First-principles data

| compound | space group | functional | result |
|---|---|---|---|
| Ag$_{3}$Zn$_{7}$Ga | No. 156 | r2SCAN meta-GGA | bare Drude plasma energy 6.82 eV; minimum Drude plasma frequency over polarization directions 6.42 eV; energy of the lowest plasmon mode 10.76 eV; Q$_{LSP}$ (−ε′/ε″) at 633 nm 1.1; total solar absorptance of an opaque surface 19 %; visible light transmittance of a 10 nm film 15 % |
| LaInGa | No. 74 | r2SCAN meta-GGA | bare Drude plasma energy 3.64 eV; minimum Drude plasma frequency over polarization directions 3.03 eV; energy of the lowest plasmon mode 12.23 eV; total solar absorptance of an opaque surface 50 %; visible light transmittance of a 10 nm film 30 %; bandwidth of hyperbolic dispersion 0.00 eV |
| Sc2ZrSe | Cmcm | r2SCAN meta-GGA | bare Drude plasma energy 3.21 eV; minimum Drude plasma frequency over polarization directions 1.65 eV; energy of the lowest plasmon mode 6.64 eV; total solar absorptance of an opaque surface 49 %; visible light transmittance of a 10 nm film 26 %; bandwidth of hyperbolic dispersion 0.00 eV |
| Pd7GaGe2 | I4/mmm | r2SCAN meta-GGA | bare Drude plasma energy 4.52 eV; minimum Drude plasma frequency over polarization directions 4.25 eV; Q$_{LSP}$ (−ε′/ε″) at 633 nm 0.45; total solar absorptance of an opaque surface 37 %; visible light transmittance of a 10 nm film 26 %; bandwidth of hyperbolic dispersion 0.00 eV |
| CaNi3B2 | P6/mmm | r2SCAN meta-GGA | bare Drude plasma energy 4.37 eV; minimum Drude plasma frequency over polarization directions 2.80 eV; energy of the lowest plasmon mode 12.04 eV; Q$_{LSP}$ (−ε′/ε″) at 633 nm 0.38; total solar absorptance of an opaque surface 41 %; visible light transmittance of a 10 nm film 30 % |
| Ba$_{2}$Ga$_{3}$Si | No. 69 | r2SCAN meta-GGA | bare Drude plasma energy 1.86 eV; minimum Drude plasma frequency over polarization directions 1.46 eV; energy of the lowest plasmon mode 10.91 eV; total solar absorptance of an opaque surface 58 %; visible light transmittance of a 10 nm film 34 %; bandwidth of hyperbolic dispersion 0.00 eV |
| TiCrRhGa | F-43m | r2SCAN meta-GGA | bare Drude plasma energy 2.86 eV; energy of the lowest plasmon mode 15.26 eV; total solar absorptance of an opaque surface 51 %; visible light transmittance of a 10 nm film 18 %; average interband ε₂ between 800 and 2500 nm 11 |
| Sc$_{3}$MgAu$_{2}$ | No. 26 | r2SCAN meta-GGA | bare Drude plasma energy 2.36 eV; minimum Drude plasma frequency over polarization directions 1.83 eV; energy of the lowest plasmon mode 12.37 eV; Q$_{LSP}$ (−ε′/ε″) at 633 nm 0.02; total solar absorptance of an opaque surface 46 %; visible light transmittance of a 10 nm film 32 % |
| Sr$_{2}$Mg$_{3}$Al | No. 166 | r2SCAN meta-GGA | bare Drude plasma energy 4.33 eV; minimum Drude plasma frequency over polarization directions 4.03 eV; energy of the lowest plasmon mode 10.25 eV; Q$_{LSP}$ (−ε′/ε″) at 633 nm 1.1; total solar absorptance of an opaque surface 29 %; visible light transmittance of a 10 nm film 43 % |
| CaPd$_{6}$Au$_{5}$ | No. 71 | r2SCAN meta-GGA | bare Drude plasma energy 4.58 eV; minimum Drude plasma frequency over polarization directions 4.31 eV; Q$_{LSP}$ (−ε′/ε″) at 633 nm 0.24; total solar absorptance of an opaque surface 39 %; visible light transmittance of a 10 nm film 26 %; bandwidth of hyperbolic dispersion 0.00 eV |
| AuZn$_{6}$Ga | No. 2 | r2SCAN meta-GGA | bare Drude plasma energy 7.68 eV; minimum Drude plasma frequency over polarization directions 7.41 eV; energy of the lowest plasmon mode 12.18 eV; Q$_{LSP}$ (−ε′/ε″) at 633 nm 0.43; total solar absorptance of an opaque surface 24 %; visible light transmittance of a 10 nm film 13 % |
| La$_{2}$Pd$_{3}$CuAs$_{4}$ | No. 115 | r2SCAN meta-GGA | bare Drude plasma energy 3.56 eV; minimum Drude plasma frequency over polarization directions 2.55 eV; energy of the lowest plasmon mode 14.72 eV; total solar absorptance of an opaque surface 47 %; visible light transmittance of a 10 nm film 29 %; bandwidth of hyperbolic dispersion 0.00 eV |
| Y6In5Sn | Immm | r2SCAN meta-GGA | bare Drude plasma energy 3.80 eV; minimum Drude plasma frequency over polarization directions 3.59 eV; energy of the lowest plasmon mode 12.62 eV; Q$_{LSP}$ (−ε′/ε″) at 633 nm 0.19; total solar absorptance of an opaque surface 38 %; visible light transmittance of a 10 nm film 20 % |
| La3Au4Zn2 | Amm2 | r2SCAN meta-GGA | bare Drude plasma energy 3.79 eV; minimum Drude plasma frequency over polarization directions 3.63 eV; energy of the lowest plasmon mode 11.81 eV; Q$_{LSP}$ (−ε′/ε″) at 633 nm 0.61; total solar absorptance of an opaque surface 38 %; visible light transmittance of a 10 nm film 32 % |
| YZnSn$_{2}$ | No. 129 | r2SCAN meta-GGA | bare Drude plasma energy 5.24 eV; minimum Drude plasma frequency over polarization directions 3.93 eV; energy of the lowest plasmon mode 13.99 eV; total solar absorptance of an opaque surface 39 %; visible light transmittance of a 10 nm film 17 %; bandwidth of hyperbolic dispersion 0.00 eV |
| TaRhB | No. 63 | r2SCAN meta-GGA | bare Drude plasma energy 4.76 eV; minimum Drude plasma frequency over polarization directions 2.61 eV; energy of the lowest plasmon mode 21.48 eV; total solar absorptance of an opaque surface 40 %; visible light transmittance of a 10 nm film 19 %; bandwidth of hyperbolic dispersion 0.00 eV |
| Sc$_{2}$CSb | No. 194 | r2SCAN meta-GGA | bare Drude plasma energy 4.54 eV; minimum Drude plasma frequency over polarization directions 1.29 eV; energy of the lowest plasmon mode 14.77 eV; total solar absorptance of an opaque surface 44 %; visible light transmittance of a 10 nm film 32 %; bandwidth of hyperbolic dispersion 0.00 eV |
| LaCu$_{6}$Al$_{6}$ | No. 71 | r2SCAN meta-GGA | bare Drude plasma energy 5.33 eV; minimum Drude plasma frequency over polarization directions 4.74 eV; energy of the lowest plasmon mode 14.82 eV; total solar absorptance of an opaque surface 36 %; visible light transmittance of a 10 nm film 17 %; bandwidth of hyperbolic dispersion 0.00 eV |
| Ti$_{5}$Os$_{2}$ | No. 166 | r2SCAN meta-GGA | bare Drude plasma energy 3.47 eV; minimum Drude plasma frequency over polarization directions 3.03 eV; energy of the lowest plasmon mode 11.53 eV; total solar absorptance of an opaque surface 45 %; visible light transmittance of a 10 nm film 14 %; bandwidth of hyperbolic dispersion 0.00 eV |
| Sr$_{2}$Zn$_{5}$In | No. 63 | r2SCAN meta-GGA | bare Drude plasma energy 3.64 eV; minimum Drude plasma frequency over polarization directions 2.68 eV; energy of the lowest plasmon mode 11.08 eV; Q$_{LSP}$ (−ε′/ε″) at 633 nm 0.56; total solar absorptance of an opaque surface 32 %; visible light transmittance of a 10 nm film 31 % |
| Hf4MnZn3 | P4/mmm | r2SCAN meta-GGA | bare Drude plasma energy 2.68 eV; minimum Drude plasma frequency over polarization directions 1.33 eV; energy of the lowest plasmon mode 15.76 eV; total solar absorptance of an opaque surface 47 %; visible light transmittance of a 10 nm film 19 %; bandwidth of hyperbolic dispersion 0.00 eV |
| Pd$_{6}$P | No. 14 | r2SCAN meta-GGA | bare Drude plasma energy 3.30 eV; minimum Drude plasma frequency over polarization directions 3.17 eV; Q$_{LSP}$ (−ε′/ε″) at 633 nm 0.35; total solar absorptance of an opaque surface 37 %; visible light transmittance of a 10 nm film 26 %; bandwidth of hyperbolic dispersion 0.00 eV |
| In$_{8}$GaSn$_{6}$ | No. 148 | r2SCAN meta-GGA | bare Drude plasma energy 4.76 eV; minimum Drude plasma frequency over polarization directions 4.37 eV; energy of the lowest plasmon mode 11.92 eV; Q$_{LSP}$ (−ε′/ε″) at 633 nm 1.2; total solar absorptance of an opaque surface 18 %; visible light transmittance of a 10 nm film 11 % |
| Sc$_{3}$Ge$_{2}$S | No. 71 | r2SCAN meta-GGA | bare Drude plasma energy 3.73 eV; minimum Drude plasma frequency over polarization directions 2.76 eV; energy of the lowest plasmon mode 17.47 eV; total solar absorptance of an opaque surface 52 %; visible light transmittance of a 10 nm film 37 %; bandwidth of hyperbolic dispersion 0.00 eV |
| La$_{2}$AgSi$_{2}$ | No. 127 | r2SCAN meta-GGA | bare Drude plasma energy 3.20 eV; minimum Drude plasma frequency over polarization directions 2.22 eV; energy of the lowest plasmon mode 12.95 eV; total solar absorptance of an opaque surface 52 %; visible light transmittance of a 10 nm film 26 %; bandwidth of hyperbolic dispersion 0.00 eV |
| SrNiPdSb$_{2}$ | No. 129 | r2SCAN meta-GGA | bare Drude plasma energy 3.95 eV; minimum Drude plasma frequency over polarization directions 1.96 eV; energy of the lowest plasmon mode 13.90 eV; Q$_{LSP}$ (−ε′/ε″) at 633 nm 0.38; total solar absorptance of an opaque surface 42 %; visible light transmittance of a 10 nm film 49 % |
| DyCuSn | No. 194 | r2SCAN meta-GGA | bare Drude plasma energy 3.19 eV; minimum Drude plasma frequency over polarization directions 2.22 eV; energy of the lowest plasmon mode 13.98 eV; Q$_{LSP}$ (−ε′/ε″) at 633 nm 0.37; total solar absorptance of an opaque surface 47 %; visible light transmittance of a 10 nm film 38 % |
| Ba$_{4}$Se$_{3}$Cl | No. 139 | r2SCAN+rVV10 | bare Drude plasma energy 2.89 eV; minimum Drude plasma frequency over polarization directions 2.72 eV; energy of the lowest plasmon mode 1.42 eV; transparency bandwidth above the plasmon resonance 1.89 eV; total solar absorptance of an opaque surface 69 %; visible light transmittance of a 10 nm film 97 % |
| LaIrGe | I41md | r2SCAN meta-GGA | bare Drude plasma energy 2.36 eV; energy of the lowest plasmon mode 14.04 eV; total solar absorptance of an opaque surface 46 %; visible light transmittance of a 10 nm film 25 %; bandwidth of hyperbolic dispersion 0.00 eV; average interband ε₂ between 800 and 2500 nm 40 |
| LaMg$_{4}$Pd | No. 51 | r2SCAN meta-GGA | bare Drude plasma energy 3.30 eV; minimum Drude plasma frequency over polarization directions 2.70 eV; energy of the lowest plasmon mode 10.57 eV; Q$_{LSP}$ (−ε′/ε″) at 633 nm 0.72; total solar absorptance of an opaque surface 33 %; visible light transmittance of a 10 nm film 29 % |
| LaMgCuAg | No. 216 | r2SCAN meta-GGA | bare Drude plasma energy 4.82 eV; energy of the lowest plasmon mode 11.27 eV; Q$_{LSP}$ (−ε′/ε″) at 633 nm 0.53; total solar absorptance of an opaque surface 40 %; visible light transmittance of a 10 nm film 35 %; average interband ε₂ between 800 and 2500 nm 25 |
| HoNiAl$_{2}$ | No. 63 | r2SCAN meta-GGA | bare Drude plasma energy 3.98 eV; minimum Drude plasma frequency over polarization directions 3.14 eV; energy of the lowest plasmon mode 15.11 eV; Q$_{LSP}$ (−ε′/ε″) at 633 nm 0.09; total solar absorptance of an opaque surface 43 %; visible light transmittance of a 10 nm film 24 % |